Simulation summary

- TiN(111) slab with NH groups filling all the positions that would continue the N sublattice, aniline adsorbed, supercell area 0.93 nm², p_gas = 10 Pa: transition-state theory on rev-vdW-DF2//r2SCAN+rVV10 (remark: not checked against measurements) log10 θ_eq of the intact molecule at 250 °C, neglecting reactions -8.3
- methylated a-SiO₂ (SiOCH model) with 2.8 Si-CH₃ and 1.4 OH per nm², hexamethyldisilazane adsorbed, supercell area 1.45 nm², p_gas = 10 Pa: transition-state theory on optB88-vdW//r2SCAN+rVV10 (remark: not checked against measurements; one patch of a glass that a learned potential made; the slab may have a lower form) log10 θ_eq of the intact molecule at 250 °C, neglecting reactions -3.5
- amorphous Al₂O₃ surface with an OH density of 7.2 nm⁻², trimethylaluminium adsorbed on a full inhibitor layer of acetic acid (bound by AcOH + OH* → C2H3O2* + H2O; 5.4 per nm²), supercell area 1.11 nm², p_gas = 10 Pa: transition-state theory on rev-vdW-DF2//r2SCAN+rVV10 (remark: not checked against measurements; one patch of a glass that a learned potential made; the reference layer relaxed to a lower form; the slab has a lower form; with estimated vibrations) log10 θ_eq of the intact molecule at 250 °C, neglecting reactions -4.0
- bare W(110) surface, MoCl5 adsorbed on a full inhibitor layer of isopropanol (bound by iPrOH → C3H7O* + ½ H2; 4.0 per nm²), less one molecule per cell,, supercell area 1.48 nm², p_gas = 10 Pa: transition-state theory on optB88-vdW//r2SCAN+rVV10 (remark: not checked against measurements; its electronic state is in doubt; with estimated vibrations) log10 θ_eq of the intact molecule at 400 °C, neglecting reactions 0.0
- amorphous Si₃N₄ film surface with NH₂ and NH site densities of 4.3 and 4.3 nm⁻², respectively, bis(ethylcyclopentadienyl)ruthenium adsorbed on a full inhibitor layer of benzotriazole (bound by benzotriazole + NH2* → C6H4N3* + NH3; 3.4 per nm²), less one molecule per cell,, supercell area 1.16 nm², p_gas = 10 Pa: transition-state theory on ωB97M-V//r2SCAN+rVV10 (remark: not checked against measurements; one patch of a glass that a learned potential made; the slab has a lower form; with estimated vibrations) log10 θ_eq of the intact molecule at 250 °C, neglecting reactions -2.3
- bare Ru(0001), TiCl4 adsorbed on a full inhibitor layer of butanethiol (bound by BuSH → C4H9S* + ½ H2; 5.7 per nm²), 1.57 nm² cell, gas at 10 Pa: transition-state theory on optB88-vdW//r2SCAN+rVV10 (remark: not checked against measurements; with estimated vibrations) log10 θ_eq of the intact molecule at 250 °C, neglecting reactions -5.7
- bare Cu(111), tricarbonyl(2,3-dimethylbutadiene)ruthenium adsorbed on a full inhibitor layer of butanethiol (bound by BuSH → C4H9S* + ½ H2; 6.1 per nm²), 1.48 nm² cell, gas at 10 Pa: transition-state theory on rev-vdW-DF2//r2SCAN+rVV10 (remark: not checked against measurements; with estimated vibrations) log10 θ_eq of the intact molecule at 250 °C, neglecting reactions -11.8
- amorphous TiO₂ surface with an OH density of 4.1 nm⁻², dicarbonyl(cyclopentadienyl)(ethyl)ruthenium adsorbed, supercell area 1.46 nm², p_gas = 10 Pa: transition-state theory on rev-vdW-DF2//r2SCAN+rVV10 (remark: not checked against measurements; one patch of a glass that a learned potential made) log10 θ_eq of the intact molecule at 250 °C, neglecting reactions -7.0